Computed values

Compound & Case & Functional & Remark & Vacuum level shift relative to the unmodified surface, referenced to the electrostatic potential deep in the slab [eV] \\
\hline
originally unterminated anatase TiO$_2$(101) in which 5.2 oxygen atoms per nm² have each been exchanged for 2 chlorine & 1.16 nm² cell & rev-vdW-DF2//r²SCAN+rVV10 & - & 1.28 \\
initially bare bixbyite In2O3(111), after replacing 0.6 O per nm² by S & 1.78 nm² cell & HSE06//r²SCAN+rVV10 & - & 0.17 \\
initially bare a-InGaZnO$_4$ after replacement of 6.0 O/nm² with F (2 F per O replaced) & 1.16 nm² cell & rev-vdW-DF2//r²SCAN+rVV10 & one patch of a glass that a learned potential made & 0.33 \\
Si0.5Ge0.5(100), with OH on each dimer's Si and H on its Ge, on alternate sides of the row, after replacing 0.8 OH per nm² by F & 1.23 nm² cell & rev-vdW-DF2//r²SCAN+rVV10 & one random arrangement of the alloy; r2SCAN+rVV10 missed its lab check on level shifts & 0.21 \\
rearranged form of amorphous Si3N4 with F and NH, after replacing 3.4 N per nm² by 3 F each & 1.16 nm² cell & RPBE//r²SCAN+rVV10 & a rebuilt layer, which a real surface needn't reach; one patch of a glass that a learned potential made & 0.70 \\
I-exchanged Si(100)-(2×1):H (one H per dimer atom) with 6.8 H per nm² converted to I & 1.18 nm² cell & RPBE//r²SCAN+rVV10 & r2SCAN+rVV10 missed its lab check on level shifts & 0.39 \\
OH-covered am-SiO$_2$ in a rearranged geometry, with 2.8 × 10¹⁴ OH/cm² replaced by F & 1.45 nm² cell & HSE06//r²SCAN+rVV10 & one patch of a glass that a learned potential made & 0.66 \\
initially bare AlN(10-10), after adsorbing 9.7 HCl per nm² & 0.93 nm² cell & rev-vdW-DF2//r²SCAN+rVV10 & a rebuilt layer, which a real surface needn't reach & 2.47 \\
reconstructed, initially bare β-Ga$_2$O$_3$(010) surface with 10.2 HF/nm² adsorbed & 1.37 nm² cell & HSE06//r²SCAN+rVV10 & a rebuilt layer, which a real surface needn't reach & -0.34 \\
hydroxylated rutile SnO2(110), with 4.7 terminal OH and 4.7 bridging OH per nm², after replacing 2.3 OH per nm² by Cl & 1.29 nm² cell & rev-vdW-DF2//r²SCAN+rVV10 & sensitive to the slab's thickness & 0.49 \\
OH-covered am-Al$_2$O$_3$ in a rearranged geometry, with 1.8 × 10¹⁴ OH/cm² replaced by Br & 1.11 nm² cell & r²SCAN+rVV10 & a rebuilt layer, which a real surface needn't reach; one patch of a glass that a learned potential made & 1.44 \\
germanium (100) surface, initially bare with p(2×2) buckled dimers, with 6.3 × 10¹⁴ O atoms/cm² adsorbed & 1.28 nm² cell & RPBE//r²SCAN+rVV10 & a rebuilt layer, which a real surface needn't reach; r2SCAN+rVV10 missed its lab check on level shifts & 0.44 \\